First-principles data

r2SCAN+U run on LiMn2Ti3O8 (space group #12) finished: volumetric mass density = 4.16 g/cm3, energy above the convex hull of competing phases = 23 meV per atom
r2SCAN run on HfMoB2 (space group #38) finished: volumetric mass density = 10.78 g/cm3, energy above the convex hull of competing phases = 43 meV per atom, crystal binding energy relative to isolated atoms = 6.86 eV per atom, total DOS at the Fermi energy = 0.12 per eV per atom
r2SCAN run on TlMoO3 (space group #227) finished: V/N = 15 A^3/atom
r2SCAN run on Gd2MgPb2 (space group P4/mbm), element: H finished: mean binding energy of hydrogen atoms occupying interstitial voids = 0.36 eV per atom, volume expansion upon H insertion = 0.3 %, inserted H per f.u. = 1, energy above the convex hull of competing phases when fully loaded with hydrogen = 26 meV per atom, absolute value of the volume change per inserted hydrogen atom = 0.4 Å^3